Simulation summary

[HSE06-D3//r2SCAN+rVV10] N2/wz-ZnO(10-10), hydroxylated (terminal OH: 3.0 nm⁻², bridging OH: 3.0 nm⁻², H2O: 3.0 nm⁻²), non-dissociative adsorption, θ = 0.75 nm⁻² (remark: not checked against measurements): adsorption energy, negative when adsorption is favourable = -0.17 eV
[r2SCAN+rVV10] pyridine adsorbed on β-Si3N4(0001) with 6.0 OH and 6.0 NH per nm², non-dissociative adsorption, θ = 0.67 nm⁻² (remark: not checked against measurements; the surface is metastable, as it has a lower form): adsorption energy, negative when adsorption is favourable = -0.79 eV
[RPA@PBEsol//r2SCAN+rVV10] acetylacetone (enol) adsorbed on fluorinated monoclinic HfO2(-111), with 18.3 F per nm², coverage 0.76 per nm², intact (remark: not checked against measurements; the surface is metastable, as it has a lower form; a bond of the surface opens): adsorption energy, negative when adsorption is favourable = -1.42 eV
[HSE06-D3//r2SCAN+rVV10] HfCl4 adsorbate on a clean NiO(100) substrate, non-dissociative adsorption, θ = 0.73 nm⁻² (remark: not checked against measurements; no Hubbard U): adsorption energy, negative when adsorption is favourable = -2.94 eV